At the r2SCAN+rVV10 level, monoclinic Cs3Er2PrTe6 in No. 12 shows a nearest neighbours (Er–Te) of 3.08 Å, a nearest neighbours (Pr–Te) of 3.19 Å and a nearest neighbours (Cs–Te) of 3.72 Å.